DFT results

AgRu2Ti3 (P4/mmm)
functional: r2SCAN
V/N: 15.4 Å3/atom

PuSe2Cl4 (P-1)
functional: r2SCAN+rVV10
V/N: 30.4 Å3/atom

CuMnNi3 (C2)
functional: r2SCAN
V/N: 11.3 Å3/atom

CdO6SiTe (P-31c)
functional: r2SCAN
V/N: 11.4 Å3/atom

Zn11Zr (I41/amd)
functional: r2SCAN
V/N: 14.7 Å3/atom

AuRb2TaTe4 (Fddd)
functional: r2SCAN+rVV10
V/N: 37.1 Å3/atom

Ba2Ir3MnO12 (R-3m)
functional: r2SCAN
V/N: 13.5 Å3/atom

IrSc3Te2Zr3 (P-62m)
functional: r2SCAN
V/N: 22.1 Å3/atom